Computed values

## 4H-SiC in P6₃mc, no. 186, defect pair of substitutional vanadium on the silicon site and substitutional boron on the silicon site, 4H polytype, charge -1, spin 1/2, on the hexagonal site of Si and the quasi-cubic site of Si, about C1 symmetry, nucleus: V with 4 C at 1.95 to 2.02 Å, part of the defect and with the most spin
HSE06 results
remark: transition-metal guests' couplings missed their lab check; the orbital term is left out, and may be large
weakest principal component of the vanadium-51 hyperfine coupling: -52.5 MHz
A(⁵¹V) principal value (second largest in magnitude): 91.5 MHz
A(⁵¹V) principal value (largest in magnitude): -229 MHz
core part of the ⁵¹V Fermi-contact hyperfine constant AFC: -253 MHz

## hexagonal La₂O₃, substitutional vanadium on the lanthanum site, charge 0, spin 1, about C3v symmetry, nucleus: V with 4 O at 1.91 to 1.97 Å, part of the defect and with the most spin
HSE06 results
remark: transition-metal guests' couplings missed their lab check; the orbital term is left out, and may be large
weakest principal component of the vanadium-51 hyperfine coupling: -24.1 MHz
A(⁵¹V) principal value (second largest in magnitude): -174 MHz
A(⁵¹V) principal value (largest in magnitude): -174 MHz
core part of the ⁵¹V Fermi-contact hyperfine constant AFC: -232 MHz